Calculated properties

At the r2SCAN meta-GGA level, the Σ5 (210)[001] symmetric tilt grain boundary in rock-salt MgO (remark: not checked against measurements) shows a σGB (grain boundary energy) of 1.555 J m-2 and a grain-boundary free volume per unit area of 1.00 Å.

According to LAK on r2SCAN geometries, an O atom (bonded to 2 In and 1 Zn at 1.95 to 2.13 Å) in amorphous phase of In-Ga-Zn-O with 2:1:1 cation stoichiometry (pristine structure from quench run 7) (remark: such values missed their lab check; a learned potential made the glass) has a C_Q (e²qQ/h) of ¹⁷O of -2.44 MHz.